Computed values

When ClF5 [Cmc21] is calculated with r²SCAN+rVV10, the mass density is 2.70 g/cm3, the energy above the lowest-energy combination of other phases is -203 meV/atom and the cohesive energy Ec is 1.68 eV atom⁻¹.
When LuCl3 [R-3c] is calculated with HSE06, the computed band gap is 6.13 eV.
We ran r²SCAN on Li5Pd2 [Ibam] and found that its average volume per atom is 15.2 Å³/atom.
We ran r²SCAN+rVV10 on MgBe2N2 [P-3m1] and found that its mass density is 3.10 g/cm3, its energy above the lowest-energy combination of other phases is -99 meV/atom and its cohesive energy Ec is 5.10 eV atom⁻¹.
We ran PBE on Rb2MgZnP2 [Pmmn] and found that its mass density is 3.10 g/cm3, its energy above the lowest-energy combination of other phases is 81 meV/atom and its cohesive energy Ec is 2.31 eV atom⁻¹.
We ran DD-r²SCANH with spin-orbit coupling on AuPS4 [P-1] and found that its computed band gap is 2.26 eV.
When PdVBr4 [P2/m] is calculated with r²SCAN, the average volume per atom is 26.9 Å³/atom.
When SiPN3 [Cc] is calculated with HSE06, the total magnetic moment per atom is 0.00 Bohr magnetons per atom.
We ran HSE06 on LuAuO2 [P63/mmc] and found that its total magnetic moment per atom is 0.00 Bohr magnetons per atom.
We ran r²SCAN on KCuZnF6 [R-3m] and found that its mass density is 3.92 g/cm3 and its cohesive energy Ec is 3.58 eV atom⁻¹.
We ran r²SCAN on Y2O2S [Amm2] and found that its average volume per atom is 17.7 Å³/atom.
When TlPrHg2Te4 [P3m1] is calculated with r²SCAN+rVV10, the bulk modulus K is 37 GPa.
When LiMnO2 [P21/c] is calculated with r²SCAN, the computed smallest direct band-gap energy Eg,dir is 1.38 eV.
We ran r²SCAN on BaZnOSe [P63mc] and found that its rigidity modulus is 25 GPa and its Young's modulus (Y) is 66 GPa.
We ran PBE on TlBeF3 [Pnma] and found that its mass density is 5.19 g/cm3, its energy above the lowest-energy combination of other phases is -14 meV/atom and its cohesive energy Ec is 4.55 eV atom⁻¹.
We ran r²SCAN on BaHg2Bi2 [P-3m1] and found that its mass density is 9.03 g/cm3, its energy above the lowest-energy combination of other phases is 76 meV/atom, its cohesive energy Ec is 1.91 eV atom⁻¹ and its density of states at the Fermi energy is 0.18 per eV per atom.